Computed values

According to r2SCAN+rVV10, GaN (10-10) slab with every top Ga bonded to one OH and every top N to one H, plus 6.1 adsorbed HCl per nm² (0.99 nm² surface cell) (remark: a rebuilt layer, which a real surface needn't reach) has a mean net atomic charge (Bader) before modification, surface Ga that gains 1 added Cl neighbors of 1.75 e, a Q_Bader (mean, after modification) of surface Ga bonded to 1 added Cl of 1.68 e, an initial mean bond distance to back-bonded N neighbors, intact bonds, for surface Ga that takes up 1 added Cl of 1.946 Å and a post-modification average Ga–N back-bond distance (unbroken bonds) at surface Ga sites with 1 added Cl of 1.925 Å.
According to r2SCAN+rVV10, initially bare ZrN(100), after adsorbing 19.1 Cl per nm² (0.84 nm² cell) (remark: a rebuilt layer, which a real surface needn't reach; its electronic state is in doubt; the slab may be too thin) has a mean net atomic charge (Bader) before modification, surface Zr that gains 1 added Cl neighbors of 1.96 e, a Q_Bader (mean, after modification) of surface Zr bonded to 1 added Cl of 2.06 e, an initial mean bond distance to back-bonded N neighbors, intact bonds, for surface Zr that takes up 1 added Cl of 2.289 Å and a post-modification average Zr–N back-bond distance (unbroken bonds) at surface Zr sites with 1 added Cl of 2.289 Å.